With DFT (r2SCAN), we obtain for an In atom (bonded to 5 O; to 6 O without the defect; 2.39 Å from the defect) at an O vacancy (charge +2; the missing O was bonded to 1 In and 2 Ga; nearest metals Ga at 2.1 Å, In at 2.4 Å, Ga at 2.5 Å, Ga at 3.2 Å and Ga at 3.4 Å) in amorphous In-Ga-Zn oxide (In:Ga:Zn = 1:2:1) (remark: such values missed their lab check, which had only other elements; a learned potential made the glass) a quadrupole coupling C_Q of ¹¹⁵In of 134 MHz and a field-gradient asymmetry η of 0.43.
Calculations on an In atom (bonded to 5 O; 3.77 Å from the defect) at interstitial H (charge -1; as H on metal; nearest metals In at 1.8 Å, In at 1.9 Å, Zn at 2.8 Å, Zn at 3.0 Å and Zn at 3.3 Å) in amorphous InGaZnO4 of low density (5.24 g/cm³) with HSE06 on r²SCAN geometries (remark: such values missed their lab check, which had only other elements; a learned potential made the glass; usually not the lowest form at this charge; includes a lasting rearrangement of the glass) yield a quadrupole coupling C_Q of ¹¹⁵In of 277 MHz.
With LAK on r²SCAN geometries, we obtain for an In atom (with a share of the trapped electrons; neighbours O at 2.14, 2.21 and 2.30 Å; nearest metal Zn at 2.83 Å; 2.73 Å from the defect) at interstitial H (charge -1; as a hydroxyl; nearest metals Zn at 2.5 Å, Zn at 2.5 Å, Zn at 2.6 Å, In at 2.7 Å and In at 2.7 Å) in amorphous multicomponent oxide with In, Ga and Zn cations in a mole ratio of 2:1:3 (remark: such values missed their lab check, which had only other elements; a learned potential made the glass; metals trap two of the electrons, and in HSE06 such forms are almost never as stable as charge +1; includes a lasting rearrangement of the glass) a quadrupole coupling C_Q of ¹¹⁵In of -388 MHz and a field-gradient asymmetry η of 0.20.
Calculations on an In atom (bonded to 6 O at 2.08 to 2.52 Å) in amorphous multicomponent oxide with In, Ga and Zn cations in a mole ratio of 10:1:1 (non-defective cell, melt-quench realization 3) with LAK on r²SCAN geometries (remark: such values missed their lab check, which had only other elements; a learned potential made the glass) yield a quadrupole coupling C_Q of ¹¹⁵In of -232 MHz.